DFT results

r2SCAN+rVV10 run on WF6 adsorbed on the clean Al(111) surface, associative (non-dissociative) adsorption at 0.91 nm⁻² (remark: partly dissociated, with a bond stretched by over 18%; at best metastable, as a reacted form is lower in r2SCAN+rVV10) finished: shortest bond length between an W atom of the adsorbate and an Al atom of the surface = 2.75 Å, shortest bond length between an F atom of the adsorbate and an Al atom of the surface = 1.78 Å, largest Δd(W-F) on adsorption = 0.495 Å